Cd1 N2 Si1 (R3m), (11-20) surface plane, 9.4 Å thick film by DFT (PBE) => electron affinity 4.59 eV
alpha-quartz silicon(IV) oxide (P3221), (0001) surface plane, 9.1 Å thick film by PW91 => electron affinity 4.27 eV; vs experiment: SiO2 (amorphous): electron affinity = 0.9 eV (300 K, approximate)
BN, (110) film, about 8 Å thick, with Al for the outermost B by r2SCAN meta-GGA => electron affinity 2.48 eV
ordered Hf0.2Zr0.8O2 (I4/m), (101) surface plane, 8.5 Å thick film by DFT (PBEsol) => electron affinity 2.46 eV
alpha-gallium sesquioxide, (0001) surface plane, 11.2 Å thick film by DFT (PBEsol) => electron affinity 4.08 eV; vs experiment: Ga2O3 (C2/m): electron affinity = 4 eV (approximate)
In4AlAs5 (I-4m2), (100) surface, 6.4 Å film by r2SCAN meta-GGA => electron affinity 4.63 eV
alpha-elemental tin (Fd-3m), (110) surface plane, H-terminated 4.7 Å slab by r2SCAN meta-GGA => electron affinity 3.44 eV
ordered Cd0.5Hg0.5S (P3m1), (11-20) surface plane, 4.2 Å thick film by DFT-LDA => electron affinity 4.07 eV
Al1 As3 Ga1 In1 (P3m1), (11-20) surface plane, 4.2 Å thick film by HSE06@PBE => electron affinity 3.34 eV
MgO, (110) film, about 7 Å thick by TPSS => electron affinity 2.43 eV
tin(IV) oxide, (001)-oriented film, thickness of about 8 Å, with substitution of the outermost Sn by Si by RPBE => electron affinity 7.37 eV
zincblende aluminium antimonide, (110) surface plane, 10.9 Å thick film by HSE06 hybrid DFT => electron affinity 4.18 eV; vs experiment: electron affinity = 3.65 eV (single crystal, (110) face, photoelectric threshold minus gap)
4H-SnS2 (P63mc), sheet, 3 layers by PBE+D3(BJ) => electron affinity 5.31 eV; vs experiment: SnS2 (P-3m1): electron affinity = 4.16 eV (single crystal, 300 K, slight surface contamination, possible band bending, XPS and IPES)
tungsten(IV) selenide, 2D slab by DFT-LDA => electron affinity 3.69 eV
InGaSe2 (R3m), sheet, 2 layers by PBE+D3(BJ) (remark: doubtful) => electron affinity 4.73 eV
In1 N5 Sc2 Y2 (I4/mmm), (110) surface plane, 9.5 Å thick film by DFT (PBE) => electron affinity 2.98 eV
O2 Pb1 Sn1 (Imma), (110) surface plane, 5.9 Å thick film by HSE06@PBE => electron affinity 3.11 eV
rhombohedral elemental bismuth, (11-20) surface plane, 6.9 Å thick film by optB88-vdW => electron affinity 4.26 eV
cadmium germanium nitride (P3m1), (11-20) surface plane, 6.6 Å thick film by PW91 => electron affinity 4.81 eV
aluminium monoxycarbide (P-6m2), (11-20) surface plane, 6.9 Å thick film by HSE06@PBE => electron affinity 2.56 eV
AlPO4 (P21), (001) surface, 4.5 Å film by DFT (PBEsol) => electron affinity 2.62 eV
Sb4SeTe5 (Cm), (010) surface, 8.5 Å film by PBE+D3(BJ) => electron affinity 3.93 eV
As1 In2 N1 (P3m1), (11-20) surface plane, 5.8 Å thick film by DFT (PBEsol) => electron affinity 4.64 eV
ZrSn3S8 (P2/m), sheet, 1 layer by DFT-LDA => electron affinity 6.08 eV
Al2 Ba1 Te4 (I422), (100) surface plane, 4.2 Å thick film by PBE+D4 => electron affinity 3.17 eV
NaCuO2 (C2/m), (010) surface, 8.3 Å film by WC => electron affinity 3.53 eV
Ga4TeSe3 (Cm), sheet, 1 layer by PBE0@PBE (remark: doubtful) => electron affinity 3.30 eV
ordered Sn0.5Ge0.5 (R-3m), (0001) surface plane, H-terminated 7.1 Å slab by DFT (PBEsol) => electron affinity 4.46 eV
germanium(II) selenide, 2D slab by vdW-DF-cx => electron affinity 3.45 eV
Al2 Ga1 P3 (P3m1), (11-20) surface plane, 3.9 Å thick film by DFT (PBE) => electron affinity 3.78 eV
Lu1 Na1 O2 (I41/amd), (001) surface plane, 10.1 Å thick film by DFT (PBE) => electron affinity 1.42 eV
iron orthotantalate (P21/c), (001) surface plane, 7.6 Å thick film by r2SCAN meta-GGA (remark: not the ground state) => electron affinity 5.44 eV